Computed values

CaIn2PbBr6 in R3, -1.5% uniaxial strain parallel to [0001] by DFT-HSE06 -> calculated direct band gap 3.787 eV